First-principles data

Within DFT (PBEsol), a sheet of CaGeBr5Cl is found to have an electron affinity (EA) of 5.39 eV.
A 2D form of WMoO₆ was studied in rVV10 (remark: doubtful), where its electron affinity (EA) equals 7.08 eV.
Within DFT (r2SCAN), a 2D form of WMoSe₄ is found to have an electron affinity (EA) of 3.68 eV.
A 2D form of MnBiSbTe₄ (in-plane εxx = εyy = +2.4%) was studied in DFT (PBE), where its electron affinity (EA) equals 4.37 eV.
Within r2SCAN+rVV10, a sheet of BiSb3Se2Te4 is found to have an electron affinity (EA) of 4.25 eV.
Within hybrid DFT (HSE06), a sheet of HfZrN2Cl2 (remark: doubtful) is found to have an electron affinity (EA) of 4.18 eV.
A 2D form of tungsten(IV) selenide (WSe₂) was studied in DFT (PBEsol), where its electron affinity (EA) equals 3.47 eV.
A 2D form of indium(II) selenide (InSe) was studied in DFT (r2SCAN), where its electron affinity (EA) equals 4.24 eV.